DFT results

When hydroxylated bixbyite Y2O3(111), with 3.1 bridging OH per nm², after adsorbing 0.5 HCl per nm² (1.94 nm² cell) is calculated with r2SCAN+rVV10, the total number of ruptured back bonds in the cell is 0. When in-plane Be diffusion at the Rh(111)/TiN(111) coincidence interface (Ti-terminated TiN) (16:13 surface unit cells, twist angle 13.9°, in-plane strain in TiN of -0.4% and -0.4%) is calculated with RPBE (remark: the same calculation in r2SCAN missed its lab check; an idealized interface; metastable, as the host can rebuild around the defect), the Be_Rh–V_Rh pair migration barrier along [-101] is 1.31 eV and the Be_Rh–V_Rh pair migration barrier along [1-21] is 1.31 eV. We ran HISS on a Zn substitutional on Mg in MgO (net magnetization 1 μB (q = +1), 0 μB (q = 0)) (remark: such barriers missed their lab check, and real ones can be far lower) and found that its classical barrier to hole trapping by the defect in charge state 0, from configuration-coordinate curves is 0.10 eV. We ran r2SCAN+rVV10//rev-vdW-DF2 on CH3CH(CH3)NC(CH3)NC(CH3)CH3 adsorbed on Al/Cu-terminated θ-CuAl2 (101) slab (remark: the same calculation in rev-vdW-DF2 missed its lab check) and found that its E_ads (negative if bound) is -2.57 eV and its energy of formation from CH4(g), NH3(g) and H2(g) is 6.37 eV.